Simulation summary

r2SCAN predicts that an O atom (bonded to 1 In and 2 Ga; 3.85 Å from the defect) at an O vacancy (charge 0; the missing O was bonded to 3 In and 1 Ga; nearest metals Ga at 1.6 Å, In at 2.0 Å, In at 2.3 Å, In at 2.7 Å and Ga at 3.4 Å) in amorphous indium-gallium oxide (3:1 In:Ga) (remark: such values missed their lab check; a learned potential made the glass; it may ionize in a larger cell) has a nuclear quadrupole coupling constant C_Q of ¹⁷O of 4.43 MHz and an EFG tensor asymmetry of 0.71. r2SCAN predicts that an O atom (bonded to 2 In and 2 Zn; 3.29 Å from the defect) at an O vacancy holding one H (charge -1; as H on metal; the missing O was bonded to 2 In and 2 Zn; nearest metals Zn at 1.8 Å, In at 1.8 Å, Zn at 2.3 Å, In at 2.3 Å and Zn at 3.3 Å) in amorphous indium-zinc oxide (2:1 In:Zn) (remark: such values missed their lab check; a learned potential made the glass; the structure isn't a minimum in HSE06; it may ionize in a larger cell; metals trap two of the electrons, and in HSE06 such forms are almost never as stable as charge +1; the sign means little, as η is near 1) has a nuclear quadrupole coupling constant C_Q of ¹⁷O of -1.04 MHz and an EFG tensor asymmetry of 0.93. HSE06 on r2SCAN geometries predicts that an O atom (bonded to 2 Ga and 1 Zn; 3.89 Å from the defect) at interstitial H (charge +1; as a hydroxyl; nearest metals Ga at 2.4 Å, Ga at 2.6 Å, Zn at 2.6 Å, Ga at 2.6 Å and Zn at 3.2 Å) in amorphous gallium-zinc oxide (2:1 Ga:Zn) (remark: such values missed their lab check; a learned potential made the glass) has a nuclear quadrupole coupling constant C_Q of ¹⁷O of 4.56 MHz. HSE06 on r2SCAN geometries gives an O atom (of a hydroxyl; neighbours Ga at 2.00 Å (which has 5 O), Ga at 2.14 Å (6 O), In at 2.32 Å (5 O); H at 0.987 Å; 0.99 Å from the defect) at interstitial H (charge -1; as a hydroxyl; nearest metals Ga at 2.5 Å, Ga at 2.5 Å, Ga at 2.5 Å, Ga at 2.6 Å and In at 2.8 Å) in amorphous In-Ga oxide (In:Ga = 1:2) (remark: such values missed their lab check; a learned potential made the glass; metals trap two of the electrons, and in HSE06 such forms are almost never as stable as charge +1; includes a lasting rearrangement of the glass) a nuclear quadrupole coupling constant C_Q of ¹⁷O of -4.02 MHz and an EFG tensor asymmetry of 0.56. r2SCAN predicts that an O atom (bonded to 1 Ga and 3 Zn; 3.57 Å from the defect) at an O vacancy with one H 3.6 Å away (charge -1; as H on metal; the missing O was bonded to 4 Zn; the metals nearest to the vacant site are Zn at 1.6 Å, In at 1.6 Å, Zn at 1.9 Å, Zn at 3.3 Å and Zn at 3.5 Å) in a-In–Ga–Zn–O with cation ratio In:Ga:Zn = 1:3:6 (remark: such values missed their lab check; a learned potential made the glass; metals trap two of the electrons, and in HSE06 such forms are almost never as stable as charge +1) has a nuclear quadrupole coupling constant C_Q of ¹⁷O of 1.85 MHz and an EFG tensor asymmetry of 0.53. HSE06 on r2SCAN geometries predicts that an O atom (of a hydroxyl; neighbours Ga at 2.01 Å (which has 5 O), Ga at 2.11 Å (5 O), Zn at 2.19 Å (4 O); H at 0.967 Å; 0.97 Å from the defect) at interstitial H (charge -1; as a hydroxyl; nearest metals Ga at 2.5 Å, Zn at 2.6 Å, Ga at 2.7 Å, Zn at 2.8 Å and Ga at 3.0 Å) in amorphous gallium-zinc oxide (5:1 Ga:Zn) (remark: such values missed their lab check; a learned potential made the glass; metals trap two of the electrons) has a nuclear quadrupole coupling constant C_Q of ¹⁷O of -6.41 MHz and an EFG tensor asymmetry of 0.28. r2SCAN gives an O atom (bonded to 2 In and 2 Ga; 2.71 Å from the defect) at an O vacancy (charge 0; the missing O was bonded to 2 In, 1 Ga and 1 Zn; nearest metals Zn at 1.5 Å, Ga at 1.7 Å, In at 2.2 Å, In at 2.7 Å and In at 3.2 Å) in a-In–Ga–Zn–O with cation ratio In:Ga:Zn = 3:2:1 (remark: such values missed their lab check; a learned potential made the glass) a nuclear quadrupole coupling constant C_Q of ¹⁷O of -1.98 MHz and an EFG tensor asymmetry of 0.71. LAK on r2SCAN geometries predicts that an O atom (bonded to 3 In and 1 Zn; 2.64 Å from the defect) at an O vacancy holding one H (charge +1; as H on metal; the missing O was bonded to 3 In and 1 Zn; nearest metals In at 2.1 Å, In at 2.2 Å, Zn at 2.2 Å, In at 2.4 Å and Ga at 2.9 Å) in a-In–Ga–Zn–O with cation ratio In:Ga:Zn = 3:1:1 (remark: such values missed their lab check; a learned potential made the glass) has a nuclear quadrupole coupling constant C_Q of ¹⁷O of 2.20 MHz.